DFT results

orthorhombic NbSi (Cmcm), isolated Cu impurity by DFT (r2SCAN) => heat of solution of Cu -0.03 eV, heat of solution of Cu at saturation 0.25 eV, change of volume by one atom of Cu -0.5 Å³, excess of the heat at saturation over that from the element 0.28 eV
hexagonal CSiTi2 (P6_3/mmc), isolated Cu impurity by DFT (r2SCAN) => heat of solution of Cu 0.66 eV, heat of solution of Cu at saturation 0.78 eV, change of volume by one atom of Cu 2.7 Å³, excess of the heat at saturation over that from the element 0.12 eV